Simulation summary

a single adsorbed nickel atom on (0001)-oriented titanium strained 3% in biaxial tension was studied in PBEsol, where its distance to the nearest Ti atom (at the easiest hop's saddle) equals 2.32 Å, its height above the clean surface's outermost atom (at the easiest hop's saddle) equals 1.63 Å and its magnitude of its Hirshfeld spin moment (at the easiest hop's saddle) equals 0.00 μB.